Compound; Symmetry; Theory; Magnetic moment [μB/atom]
trigonal PbHg2Zr4N3; P-3m1; r²SCAN; 0.0
trigonal Cs2ThI6; P-3m1; r²SCAN+rVV10; 0.0
orthorhombic LiLaSiSe4; Ama2; r²SCAN+rVV10; 0.0
enargite-type Cu3PSe4; -; r²SCAN; 0.0